gas-phase dissociative electron attachment e⁻ + AlCpCl2 → AlCpCl⁻ (rearranged) + Cl | B2GP-PLYP-D3(BJ)//ωB97X-D3(BJ) (remark: not checked against measurements) | 0 K thermochemical threshold energy 2.95 eV
amorphous Si3N4, one H2 molecule, at one cell's bottleneck, centred 1.38 Å from the nearest atom of the undisturbed glass, closest contact H to N 1.92 Å, at the transition state | r2SCAN+rVV10 (remark: a learned potential made the glass; for the intact gas, which may also react with the glass; the gas reacts beyond the saddle) | overall charge on the molecule by Bader partitioning -0.07 e | intramolecular bond length 0.743 Å | maximum host-atom displacement 0.71 Å | strain energy of the glass network 0.75 eV
(111)-stacked superlattice of MgO and CaO, both in the sodium chloride structure, R3̄m phase, 1/1 cation-layer periodicity, no external stress | DD-PBE0 on r2SCAN+rVV10 geometries (remark: not checked against measurements) | computed band gap 7.1 eV
polar orthorhombic (Pca21) Hf0.5Zr0.5O2 with uncompensated vacancies on 3.12% of the O sites, (001) film at 0% biaxial strain, one quasi-random Hf16Zr16O62 cell, single domain, axis 1 the long one and 3 along the polarization as counted from fluorite | DFT (LDA) (remark: not checked against measurements) | piezoelectric charge constant d33,f of a clamped film, perpendicular to the film plane -5.76 pm/V
a 3-atom Sn cluster on Mo(110), lowest form found, unreacted with the surface | DFT-PBEsol (remark: the same calculation in r2SCAN+rVV10 missed its lab check; the program warned about an electronic state) | E_bind per atom, free-atom reference (positive = stable) 4.85 eV
F on O's site in amorphous In-Ga oxide (In:Ga = 1:1), charge -1, as a fluoride ion, with two electrons trapped near it, with F bonded to Ga at 1.95 Å, In at 2.23 Å, Ga at 2.24 Å | DFT-r2SCAN (remark: a learned potential made the glass; in a larger cell the conduction band may take its electrons) | highest defect-mode frequency in the harmonic, fixed-host approximation 400 cm^-1 | QTAIM charge of that F atom -0.81 e
amorphous SiO2 with 4.1 OH per nm², etch step (*O)Si(OH)3 + HCOOH(g) → *OH + Si(OCHO)(OH)3(g) (HCOOH breaking the last Si-O back bond; once the site has reacted with 2 H2O), at the Si that starts bonded to O at 1.61, O at 1.61, O at 1.63 and O at 1.65 Å, whose 1.63 Å bond breaks, 1.45 nm² cell | RPBE//r2SCAN+rVV10 (remark: r2SCAN+rVV10 missed its lab check on barriers; a higher saddle may lie on the way; one patch of a glass that a learned potential made; one site of one small amorphous model; the surface is metastable, as it has a lower form) | activation energy E_a with respect to the adsorbed reactant state 2.33 eV | transition-state energy minus the sum of the isolated reactant energies 2.16 eV | ΔE‡_rev (adsorbed products → TS) 2.19 eV | overall barrier height (greatest energy of any state above any preceding one, desorption steps included) 2.33 eV
ZnCl* + H* → Zn* + HCl* on the Cu(111) surface | rev-vdW-DF2 (remark: this method puts whole depositions too far uphill) | ΔE_r (each adsorbed species calculated separately) 1.27 eV
gaseous CrMe, name: methylchromium | binary-encounter-Bethe (BEB) theory on Hartree-Fock orbitals with an ωB97M-V threshold (remark: not checked against measurements; Hartree-Fock's electronic state may differ from DFT's) | electron-impact total ionization cross section (TICS) at 50 eV 6.90 Å² | electron-impact total ionization cross section (TICS) at 70 eV 7.11 Å² | electron-impact total ionization cross section (TICS) at 100 eV 6.88 Å² | electron-impact total ionization cross section (TICS) at 200 eV 5.55 Å² | electron-impact total ionization cross section (TICS) at 500 eV 3.36 Å² | electron-impact total ionization cross section (TICS) at 1000 eV 2.07 Å²
non-crystalline In–Ga–Zn oxide with [In]:[Ga]:[Zn] = 3:1:2, Zn atom (bonded to 5 O at 1.91 to 2.31 Å), quenched, defect-free, sample ID 1 | LAK on r2SCAN geometries (remark: such values missed their lab check; a learned potential made the glass; the sign means little, as η is near 1) | C_Q (e²qQ/h) of ⁶⁷Zn 15.7 MHz
B20 CoSi (space group P2₁3), Co-site Y | RPBE (remark: not checked against measurements) | lowest eigenvalue of the elastic dipole tensor (positive for lattice expansion) 26.7 eV | P_2, elastic dipole tensor eigenvalue with P_1 ≤ P_2 ≤ P_3 (positive for expansion) 26.7 eV | maximum eigenvalue of the elastic dipole tensor P_ij (positive = expansive) 30.0 eV
Ni in place of one Mo atom 4.1 Å below the Si-terminated Mo3Si(110) surface | BEEF-vdW on rescaled rev-vdW-DF2 geometries (remark: the same calculation in rev-vdW-DF2 missed its lab check on pure metals) | E_f(Ni_Mo) referenced to solid Mo and FM bulk Ni 1.12 eV
θ-Al₂O₃ (space group C2/m), N–F complex (N_O–F_O), minimum-energy configuration at every charge state | DFT-HSE06 (remark: not checked against measurements) | defect relaxation volume for q = 0 4.3 Å3 | strain derivative of the formation energy in charge state 0 under tensile biaxial strain in the (001) plane -97 meV/% | dE_f/dε (uniaxial stress ∥ [100], tensile ε > 0, q = 0) -24 meV/%
an antiparallel bilayer of CdI2-type ZnCl2 on H-MoTe2 sliding from AbA BaC to AbA CbA stacking, sites lettered from the bottom, anions in capitals, strained to a common lattice | optB86b-vdW (remark: not checked against measurements) | a 3.526 Å | change in the electrostatic potential step (top vacuum minus bottom vacuum) 5.7 mV | magnitude of ΔP_2D/2 on switching (out-of-plane dipole per unit area) 0.025 pC/m
the gas-phase reaction Zr(NEt2)(OMe)3 → Zr(NEt2)(OMe)2 + OMe | PBE0-D3(BJ) | d(Zr-O) to the leaving ligand in the reactant 1.934 Å | total bond order to the leaving ligand (Wiberg-Mayer analysis) 0.93 | k_rel (relaxed force constant) of the bond undergoing dissociation 356 N/m | Bader charge of the leaving ligand in the reactant -0.67 e | electronic dissociation energy to unrelaxed fragments 492 kJ mol⁻¹
Al(C₂H₅)₃* dissociation to Al(C₂H₅)₂* and C₂H₅* on Al-precovered, Al-terminated RuAl(100) (14.9 added atoms/nm²), supercell area of 1.07 nm² | harmonic transition-state theory on rev-vdW-DF2 (remark: this method missed its lab check on clean surfaces' barriers; an adsorbed state may be short-lived; the layer is metastable; no saddle, as the path falls straight to the products; may be too fast, as any rise to the separated fragments isn't counted) | log10 k_fwd (s⁻¹) at 200 °C 12.4 | log10 k_fwd (s⁻¹) at 300 °C 12.3 | log10 k_fwd (s⁻¹) at 400 °C 12.3